crystal & space group & system & theory & remark & result \\
\hline
elementary step SiClF* → SiCl* + F* on Si-terminated MoSi2(10-11) (hexagonal phase) & - & - & r2SCAN+rVV10//rev-vdW-DF2 & not checked against measurements & ΔE_rxn (species adsorbed separately) -0.07 eV \\
PO(ads) on Rh(111) & - & - & RPBE//rev-vdW-DF2 & the same calculation in rev-vdW-DF2 missed its lab check & formation energy taking H2O(g), PH3(g) and H2(g) as reference states -1.67 eV \\
a-HfO2 on monolayer MoS2 & - & mean line of the regular S atoms inside the monolayer MoS2 in a stack & r2SCAN ΔSCF on HSE06+D3(BJ) geometries & one small model of the interface & core-level S 2p3/2 binding energy (from the valence band maximum of monolayer MoS2, calibrated to one measured line) 160.97 eV \\
the reaction CHCHO* → HCO* + CH* on Mo(110) & - & - & non-spin-polarized r2SCAN+rVV10//rev-vdW-DF2 & the same calculation in rev-vdW-DF2 missed its lab check; these minima needn't be the lowest & forward activation energy from the local minimum immediately preceding the transition state 0.457 eV; reverse barrier height measured from the first local minimum past the saddle point 1.092 eV \\
displacement of 2 H2O from [Zn(H2O)6]²⁺(aq) by C2H3O3⁻(aq) to form [Zn(C2H3O3)(H2O)4]⁺(aq) & - & ligand, in any protonation state: glycolate & PBE0-D3(BJ)/SMD//B3LYP-D4 with no outer waters & the same calculation in ωB97M-V/SMD missed its lab check; the method's mean absolute error on like measurements is 8.8 log units & log10 of the complex formation constant at 25 °C 5.4 \\
tetragonal rutile SnO2 & - & Sn-site Gd & HSE & a lower state may be missing; the carriers may be the host's own; a charge may not be stable; the host's gap may be too narrow; not checked against measurements; 4f levels left out & trap level Et − Ev (+/0) 0.25 eV; trap depth Ec − Et (+/0) 2.61 eV \\
reaction Ni(dmap)* → Ni* + dmap* on Al/Ni-terminated NiAl(110) & - & dmap: 1-dimethylamino-2-propoxide & r2SCAN+rVV10//rev-vdW-DF2 & this method puts whole depositions too far uphill & ΔE_rxn (species adsorbed separately) 0.64 eV \\
gas-phase dissociative electron attachment e⁻ + SnEtCl3 → SnCl3⁻ + C2H5 & - & - & ωB97M-V//ωB97X-D3(BJ) & not checked against measurements & reaction threshold energy from thermochemistry at 0 K -1.32 eV \\
aqueous Ge–Si oxidation reaction between H2O2 and the Ge(SiH3)(OH)2–SiH3 molecular cluster model of SiGe & - & no further explicit waters, etchant at 1 mol/L, one-step oxidation & ωB97M-V/SMD//B3LYP-D4 & this method missed its lab check & ΔGRC relative to isolated reactants (T = 25 °C) 19.7 kJ/mol; relative free energy of the product complex (PC) at 25 °C, with the sum of the isolated reactants set to zero -448.3 kJ/mol \\
ZnInGaO4 & R3m & Nb on Zn's site, ordered model, charge +3, no free-carrier scattering, 1e20 defects/cm³, 300 K, relaxation-time approximation & PBEsol (partly with r2SCAN force constants) + T-matrix and Boltzmann transport & the same calculation in r2SCAN missed its lab check on dopants that give free carriers; the defect's scattering is probably a little low; the real, disordered material conducts heat much less well & phonon frequency at 50% cumulative lattice thermal conductivity 1.3 THz; mean free path below which phonons carry 50% of the heat 240 nm \\
clean Si0.5Ge0.5(001)-(2×1), coherently strained to the Si lattice constant (−2.0%) & - & reaction GeH4(g) → GeH3* + H* (dissociative adsorption) at the two atoms of one dimer (bare Ge and bare Ge), 2.36 nm² supercell & transition-state theory on r2SCAN+rVV10 & this method missed its lab check on barriers; one random arrangement of the alloy & log10 of the number of barrier crossings per second per free site from the gas at 1 Torr, 400 °C 0.8; log10 of the number of barrier crossings per second per free site from the gas at 1 Torr, 600 °C 1.4; log10 of the number of barrier crossings per second per free site from the gas at 1 Torr, 800 °C 1.8; log10 of the number of barrier crossings per second per free site from the gas at 1 Torr, 1000 °C 2.1; log₁₀ of the first-order rate constant for reaction from the adsorbed state, in s⁻¹, at 400 °C 7.5; log₁₀ of the first-order rate constant for reaction from the adsorbed state, in s⁻¹, at 600 °C 8.6 \\
clean monoclinic HfO2(001) & - & ordered monolayer of the phosphonic acid C6H7O3P (R-PO(OH)2 → RPO3H* + H*, R = phenyl, H* on a surface anion), grafting density 3.79 molecules/nm², 2 per simulation cell & rev-vdW-DF2 & this kind of calculation missed its lab check; such changes were mostly too negative; includes a rearrangement of the surface & work function shift relative to the uncoated surface, from the vacuum potential step in the absence of band bending -1.77 eV \\
amorphous multicomponent oxide with In, Ga and Zn cations in a mole ratio of 1:1:4 & - & O atom (neighbours Ga at 1.88 Å (which has 5 O), Zn at 1.93 Å (4 O), In at 2.06 Å (5 O)), quenched sample no. 1, free of defects & HSE06 ΔSCF on r2SCAN geometries & not checked against measurements; a learned potential made the glass & ΔBE(O 1s) relative to the O mean in the defect-free film -0.25 eV \\
gas-phase dissociative electron attachment e⁻ + RhCp(OH2) → Rh(OH2) + Cp⁻ & - & - & r2SCAN-D4//ωB97X-D3(BJ) & not checked against measurements; a ground state's spin is unsure & reaction threshold energy from thermochemistry at 0 K 1.86 eV \\
bare Cu(111) slab & - & reaction [CH3S]* + Ru(EtCp)2 → EtCp* + [CH3S]Ru(EtCp) (Ru(EtCp)2 = bis(ethylcyclopentadienyl)ruthenium) at a full inhibitor layer of methanethiol (bound by MeSH → CH3S* + ½ H2; 6.1 per nm²), less one molecule per cell,, surface cell area 1.48 nm² & optB88-vdW//r2SCAN+rVV10 & not checked against measurements; a lower path may exist; from a constrained structure, not a true saddle; the products lie above the transition state & apparent activation energy relative to the separated reactants 1.79 eV \\
short-circuited SrRuO3/PbTiO3/SrRuO3 (001) capacitor with a tetragonal P4mm film and SrO-terminated electrodes & - & 17 cation planes thick, ending in TiO2, cubic perovskite SrRuO3 strained to fit the film, abrupt single-domain model, with Sn in place of all the outermost cations at its top interface, polarized toward the top interface, planes counted from the interface that the polarization points away from & r2SCAN+rVV10 & not checked against measurements & out-of-plane polar cation–anion displacement δz in cation plane 7 0.13 angstrom; out-of-plane polar cation–anion displacement δz in cation plane 8 0.15 angstrom; out-of-plane polar cation–anion displacement δz in cation plane 9 0.13 angstrom; out-of-plane polar cation–anion displacement δz in cation plane 10 0.15 angstrom; out-of-plane polar cation–anion displacement δz in cation plane 11 0.13 angstrom; out-of-plane polar cation–anion displacement δz in cation plane 12 0.15 angstrom \\